Calculated properties

We ran G0W0@ωB97X-D3(BJ)//ωB97X-D3(BJ) on gaseous Pt(CO)2(py) (name: dicarbonyl(pyridine)platinum) (remark: not checked against measurements) and found that its electron binding energy of occupied level 1, numbered downward from the highest with degenerate levels taken together is 8.0 eV, its electron binding energy of occupied level 2, numbered downward from the highest with degenerate levels taken together is 8.5 eV, its electron binding energy of occupied level 3, numbered downward from the highest with degenerate levels taken together is 8.9 eV, its electron binding energy of occupied level 4, numbered downward from the highest with degenerate levels taken together is 9.5 eV, its electron binding energy of occupied level 5, numbered downward from the highest with degenerate levels taken together is 10.4 eV and its electron binding energy of occupied level 6, numbered downward from the highest with degenerate levels taken together is 11.4 eV. We ran HSE06-D3(BJ)//r²SCAN+rVV10 on the reaction H2(g) + Cl* → H* + HCl(g) (exchange with a surface group; the molecule's H atom bonds to the surface group's Cl atom, and the rest of the molecule stays on the surface) at a surface Al atom on otherwise clean AlN(10-10) (a neighbouring N bears H, 1.23 nm² cell) (remark: not checked against measurements) and found that its adsorption energy before reaction (negative if bound) is -0.35 eV and its energy of reaction between isolated reactants and isolated products is 2.43 eV. We ran r²SCAN+rVV10 on arsenic at the selenium position (As_Se) in α-Bi2Se3 (on the 6c site with 3 Bi neighbours at a mean 2.85 Å) and found that its distance between As and its nearest neighbor Se in the +5 charge state is 2.40 Å and its off-center displacement of As (charge state +5) is 1.62 Å. We ran GGA-PBEsol on a single In adatom at a B step (with a triangular microfacet) of Au(111) and found that its E(step foot) − E(terrace) is -0.510 eV. We ran RPBE+D4 on Cl diffusion along the coincidence interface of Cu(111) with two sheets of graphene (matched at 12:13 surface cells, rotated by 16.1°, graphene strained by -1.5% and -1.5%) (remark: the same calculation in r2SCAN missed its lab check; an idealized interface) and found that its Ea along [-101], with any defect formation energy included is 0.74 eV, its Ea along [1-21], with any defect formation energy included is 0.74 eV, its activation energy in the easiest direction minus the bulk value is -1.31 eV and its activation energy in the easiest direction minus the bulk value, plus the segregation energy is -3.66 eV. We ran ωB97M-V/SMD//B3LYP-D4 with no outer waters on [CeF4(OH)(H2O)2]− in water (pentagonal bipyramidal, singlet) and found that its IAO-derived charge on the cerium atom is 1.31 e, its mean IAO charge of the coordinated fluorine atoms is -0.55 e, its OH ligand charge (IAO) is -0.41 e, its mean IAO fragment charge per aquo ligand is 0.14 e and its most positive H atomic charge (IAO) is 0.424 e. We ran r²SCAN+rVV10 on an isolated slab of 6 cation layers cleaved from bulk α-Al2O3 (corundum, R-3c) along the (11-20) plane (indexed on a 4.8 × 4.8 × 13.0 Å cell, with 1 × (O replaced by 2 Cl) on each face per 36 Å² cell) (remark: the same calculation in HSE06 missed its lab check; the k-mesh can miss a band edge) and found that its bulk-referenced ionization potential (average of the two surfaces) is 8.34 eV. We ran GGA-PBEsol on the band of the symmetric Si-O stretch of O bonded to C and Si (mixed with the O-C stretch of CH2 bonded to C and O; Ga-O stretch of O bonded to Ga and Si; one mode per cell) at the reacting site after the step O-H* + Si(OEt)4 → O-Si(OEt)3* + EtOH on amorphous InGaZnO4 with 6.9 OH per nm² (1.2 nm² cell) (remark: one small patch, and a learned potential made the glass; the product may have lower forms) and found that its mean bond length ⟨r⟩ of the stretching bonds is 1.647 Å. When the nitrogen–carbon complex (N_Ge–C_Ge) in diamond-cubic Ge [Fd-3m] (at the measured lattice, charge -1, C3v symmetry, atom: the defect's N, with 3 Ge as neighbours) is calculated with r²SCAN (remark: a nearby empty level may soften the modes too much; the cell may be too small), the Einstein wavenumber ν̃_E in the stiffest direction with the remaining atoms held fixed is 542 cm^-1, the Einstein-oscillator wavenumber ν̃_E for one atom vibrating along its second-stiffest axis in an otherwise rigid lattice is 541 cm^-1 and the single-atom vibrational frequency in the softest direction with all other atoms frozen is 234 cm^-1. We ran r²SCAN+rVV10 on the band of the antisymmetric Hf-O stretch of O bonded to two Hf and Mo (one mode per cell) at the reacting site before the step O-MoF5* + H2O → O-MoF4(OH)* + HF (earlier: MoF6 binds at O-H and loses F as HF) on hydroxylated m-HfO2(-111) (2.3 terminal OH and 2.3 μ-OH per nm²) (1.3 nm² cell) (remark: such values missed their lab check in r2SCAN+rVV10; other bonds also changed, which the equation doesn't show) and found that its harmonic vibrational frequency is 613 cm^-1 and its harmonic frequency ω of the deuterated analog (D for H) is 607 cm^-1. When the band of the skeletal bend at N bonded to two C and two Zr (mixed with the antisymmetric Zr-N stretch of N bonded to two C and two Zr; skeletal bend at Zr bonded to N and six O; the lower in wavenumber of 2 such; one mode per cell) at the reacting site after the step SiMe3(NMe2) → SiMe3* + NMe2* on clean (-111) surface of ZrO2 in the monoclinic phase (1.3 nm² cell) is calculated with rev-vdW-DF2 (remark: not checked against measurements; the product may have lower forms; less sure, as it couples to atoms that were held), the IR band intensity per simulation cell (electric field along the surface normal) is 8.8 km/mol. We ran RPBE on carbon diffusion along the CSL heterointerface of Cu(111) and W(110) (matched at 10:8 surface cells, rotated by 5.3°, W strained by -0.3% and -2.3%) (remark: the same calculation in r2SCAN missed its lab check; an idealized interface) and found that its relative energy of substitutional C, referenced to the most stable C state there is 0.83 eV and its relative stability of the C interstitial (energy above the lowest-energy C state there) is 0.00 eV.